According to r²SCAN+rVV10, Rb4CrAsP2 [I4/m] has a volumetric mass density of 3.53 g/cm3, an atomization energy per atom of 2.59 eV/atom and a D(E_F) of 0.461 per eV per atom.
According to r²SCAN, hexagonal Ce3Si5 [P-62m] has a formation enthalpy of -0.71 eV/atom.
At the HSE06 level, RhPS [P213] shows a calculated electronic band gap of 2.23 eV.
According to r²SCAN+rVV10, Na2PbI4 [I4/mmm] has a V/N of 37.5 Å3/atom.